DFT results

Within r²SCAN+rVV10, a surface Ti atom (bonded to 9 Ti, and to 2 Cl and Mo of the adsorbate; level with the adsorbate-free surface's top heavy atom; one of 2 alike) beside the adsorbed product of the step MoCl5 → MoCl4* + Cl* on clean Ti(0001) surface (adsorbate coverage of 0.84 per nm²) (remark: the product may have lower forms) is found to have a smallest bonded Ti–Ti distance of 2.80 Å, a longest Ti–Ti bond length of 3.03 Å, a r(Ti_surf–Cl_ads) of 2.58 Å and a r(Ti_surf–Mo_ads) of 2.67 Å.